1. HgP2 (space group Pna21, No. 33), S dopant on a P site (S_P), position 4a, x/a = 0.01, y/b = 0.73, z/c = 0.15: r2SCAN with HSE06 band edges (+/-) transition level above the valence band 1.41 eV, (+/-) transition level below the conduction band 0.51 eV
2. AgGeSbO5 (space group C2/c, No. 15), vanadium dopant on a Sb site: DD-RSH-CAM (0/-) acceptor level above the valence band 1.27 eV, (0/-) acceptor level below the conduction band 2.48 eV
3. α-quartz SiO2, C-Li pair (C_Si–Li_i): r²SCAN (remark: C_Si–Li_i can rearrange into a lower defect) (+/0) donor level above the valence band 4.65 eV, (0/-) acceptor level above the valence band 4.89 eV
4. 3C-SiC (space group F-43m), B on C's site next to B on Si's site: r²SCAN (+/0) donor level above the valence band -0.08 eV, (0/-) acceptor level above the valence band 1.08 eV, (-/2-) double acceptor level above the valence band 1.49 eV
5. SrCa5S6 (space group C2/m, No. 12), S vacancy (V_S), crystallographic position 8j, x/a = 0.24, y/b = 0.33, z/c = 0.75: r2SCAN with HSE06 band edges (remark: further charges may be stable) (2+/+) double donor level above the valence band 1.74 eV, (2+/+) double donor level below the conduction band 1.69 eV, (+/0) donor level above the valence band 2.89 eV, (+/0) donor level below the conduction band 0.54 eV
6. CaLaAgTe3 (space group P21/m), V on Ca's site: r2SCAN+rVV10 with HSE06 band edges (remark: further charges may be stable) (+/0) donor level above the valence band 0.17 eV, (+/0) donor level below the conduction band 1.08 eV
7. m-HfO2, Al-S pair (Al_Hf–S_O): HSE06 (remark: the host may rearrange around Al_Hf–S_O(+5); Al_Hf–S_O(+5) may not be converged; a level of Al_Hf–S_O may be missing) (5+/3+) transition level above the valence band 0.87 eV, (5+/3+) transition level below the conduction band 4.82 eV
8. Sr3AlSb3 (space group Cmce, No. 64), Co dopant on an Al site (Co_Al): r2SCAN+rVV10 with HSE06 band edges (+/0) donor level above the valence band 0.01 eV, (+/0) donor level below the conduction band 1.02 eV, (0/-) acceptor level above the valence band 0.39 eV, (0/-) acceptor level below the conduction band 0.64 eV